First-principles data

gallium arsenide, Pt in an interstitial position, charge +1, spin 1/2, about C1 symmetry, nucleus: As with 1 Pt at 2.36 Å and 3 Ga at 2.44 to 2.75 Å, with the most spin
functional: r²SCAN on HSE06 geometries
⁷⁵As NQCC: 68.8 MHz
atomic spin population (Voronoi partitioning): 0.384 electrons